Calculated properties

## SiO2(101) (α-cristobalite, 4.9 single silanols/nm²), band of the Si-O stretch of O bonded to Hf and Si (mixed with the Hf-O stretch of O bonded to Hf and Si; one mode per cell) at the reacting site after the step Hf-O-H* + HfCl4 → Hf-O-HfCl3* + HCl (earlier: HfCl4 binds at O-H and loses Cl as HCl, then H2O replaces the grafted group's Cl with OH, releasing HCl (three times)), 1.6 nm² cell
rev-vdW-DF2 results
remark: not checked against measurements; the product may have lower forms
absolute IR intensity A per cell (E-field perpendicular to the surface): 260 km/mol

## pristine Si(001)(2×1), band of the bend of SiH bonded to three Si (2 modes per cell) at the reacting site after the step SiH3CH3(g) → SiH2CH3* + H* (at the two atoms of one dimer (bare Si and bare Si)), 2.4 nm² cell
rev-vdW-DF2 results
remark: not checked against measurements; the product may have lower forms
absolute IR intensity A per cell (E-field perpendicular to the surface): 0.1 km/mol